Computed values

double perovskite NaLa2TaO6, +2% strain applied along the [100] axis | PBEsol | lowest optical phonon at the zone centre (negative if imaginary): 55.10 cm⁻¹ | mean electronic relative permittivity: 4.565 | long-wavelength refractive index (mean over directions): 2.137
trigonal ordered ZrS1.5Te0.5 (space group No. 156), +1% biaxial strain in (0001), no Poisson relaxation | r2SCAN+rVV10 | lowest optical phonon at the zone centre (negative if imaginary): 25.02 cm⁻¹
monoclinic LaAuSe2 (space group No. 12), biaxial ε∥ = -3%, (001) plane | r²SCAN | lowest optical phonon at the zone centre (negative if imaginary): 40.24 cm⁻¹ | mean electronic relative permittivity: 7.210 | long-wavelength refractive index (mean over directions): 2.685
cubic PdIn (space group No. 221), +0.8% strain applied along the [110] axis | HSE06 | lowest optical phonon at the zone centre (negative if imaginary): 134.3 cm⁻¹
orthorhombic Mg2SnZnO4 (space group No. 25) | vdW-DF-cx | lowest optical phonon at the zone centre (negative if imaginary): 81.75 cm⁻¹
tetragonal VSb2 (space group No. 140) | r²SCAN | lowest optical phonon at the zone centre (negative if imaginary): 107.5 cm⁻¹
trigonal AgGeBi (space group No. 156) | PET-OMat-S (machine-learned potential) | lowest optical phonon at the zone centre (negative if imaginary): 38.53 cm⁻¹
cubic H (space group No. 205), pressure: 2 GPa | PET-OMAD-S+D3(BJ) (machine-learned potential) | lowest optical phonon at the zone centre (negative if imaginary): -349.6 cm⁻¹